crystal	space group	functional	distance to the next valence band [eV]
rhombohedral Tl2SrSnO6	R3	DFT (r2SCAN)	0.00